At the HISS level, the (110) surface of HfZrGa2 (I41md) (6.8 Å film) shows a calculated band gap of 0.0 eV. At the HSEsol level, a (101)-oriented K2SCl4Br2 surface (I4/m) (17.0 Å thick film) shows a calculated band gap of 2.7 eV. According to PBEsol+DMFT, a 2D sheet of Co2NiTe6 (P-31m) (1 monolayer) has a calculated band gap of 0.0 eV. According to r²SCAN+SOC, a (100)-oriented SrRhSn surface (P4/nmm) (9.0 Å thick film) has a calculated band gap of 0.0 eV. At the HSE06 hybrid DFT level, ScAl2GaO6 (R3) shows a calculated band gap of 6.6 eV. According to HISS, a (10-10)-oriented MnCoGe surface (P63/mmc) (7.0 Å thick film) has a calculated band gap of 0.0 eV. At the r2SCAN meta-GGA level, a (110)-oriented BaAg3Sb2 surface (C2/m) (4.4 Å thick film) (remark: doubtful: the gap is so narrow that the bands may be crossed or inverted) shows a calculated band gap of 0.1 eV. At the DFT (PBEsol) level, a (100)-oriented CeCo2Ge2 surface (I4/mmm) (4.0 Å thick film) (remark: doubtful: the gap is so narrow that the bands may be crossed or inverted) shows a calculated band gap of 0.1 eV. According to HSE06 hybrid DFT, a (101)-oriented Zr2TiGe2 surface (P4/mbm) (11.6 Å thick film) has a calculated band gap of 0.0 eV. At the HSE06 hybrid DFT level, Ti6C5O (C2/m) shows a calculated band gap of 0.0 eV. According to HSE12s, the (100) surface of Cs2MoOCl5 (I4mm) (7.2 Å film) has a calculated band gap of 3.3 eV. At the HSE06 hybrid DFT level, a (100)-oriented Au4InSi surface (P-1) (13.4 Å thick film) shows a calculated band gap of 0.0 eV. According to r2SCAN meta-GGA, a (100)-oriented PrSF surface (P4/nmm) (3.9 Å thick film) has a calculated band gap of 0.9 eV. Experimentally, bulk PrSF (tetragonal, PbFCl type, P4/nmm) has an optical gap of 2.6 eV (diffuse reflectance). At the DFT-LDA level, Be3HgTe3S (R3m) shows a calculated band gap of 1.0 eV. According to HSE06 hybrid DFT, Sc2Fe3Si (P63/mmc) has a calculated band gap of 0.0 eV. According to HSE06 hybrid DFT, the (001) surface of Pd5Al2 (C2/c) (3.6 Å film) has a calculated band gap of 0.0 eV. At the HSE12s level, a (110)-oriented V5MnRu4 surface (P4/mmm) (8.3 Å thick film) shows a calculated band gap of 0.0 eV. At the HISS level, a (010)-oriented BaMgO2 surface (Pnma) (5.2 Å thick film) shows a calculated band gap of 3.7 eV. At the r2SCAN meta-GGA level, a (010)-oriented TaNbN surface (P21/m) (9.3 Å thick film) shows a calculated band gap of 0.0 eV. According to r2SCAN meta-GGA, a (100)-oriented ScHfIr2 surface (I4/mmm) (4.4 Å thick film) has a calculated band gap of 0.0 eV. At the mBEEF level, a (100)-oriented Mg4ZnSe5 surface (I-4m2) (8.3 Å thick film) shows a calculated band gap of 3.2 eV. According to B1WC, Cu2MgZnP4O14 (C2) has a calculated band gap of 2.8 eV. According to sX-LDA, the (11-20) surface of MgPbSe2 (R3m) (10.0 Å film) has a calculated band gap of 2.0 eV. At the TASK level, MgCd2STeSe (C2/c) shows a calculated band gap of 1.0 eV.